Computed values

GGA-PBEsol gives a (11-20) film of RbBS2 (about 8 Å thick, with Cs for the outermost Rb) a calculated smallest direct gap of 2.615 eV.
GGA-PBEsol gives a neutral V_Zn center (site 4 of 4) in Mg₂S₃Se₃Zn₄ [Cm] (simulation box of 24 atoms) a mean outward shift of the defect site's first shell of neighbours of -0.050 Å and a largest shift of a host atom of 0.097 Å.
r²SCAN predicts that Co₄Rh [I4/mmm] (remark: without LO-TO splitting) has a top optical phonon of 266 cm⁻¹.
GGA-PBEsol gives a (001)-oriented AlGaP₂ surface [P2/m] (19.4 Å thin film) an electron affinity of 4.18 eV.
PET-MAD-S 1.6 (machine-learned potential) predicts that a Se_S center (site 1 of 4) in Hf₂NbS₈Zr [P-3m1] (1-in-24 replacement) (remark: doubtful: it includes the strain energy of another functional's geometry) has a substitution energy of 0.48 eV.
r²SCAN gives a (11-20)-oriented Ni₃Si₄ surface [R-3m] (7.2 Å thin film) a density of states within about 0.2 eV of the Fermi level of 0.403 states/eV per atom.
PET-MAD-S 1.6 (machine-learned potential) gives Sb substituting for Se in Cu3AsSe4 [I-42m] (1 in 16) a substitution energy of 0.85 eV.
EAM (force field) predicts that Ti3AlCu12 [Fmm2] has a volume of 13.4 Å³ per atom.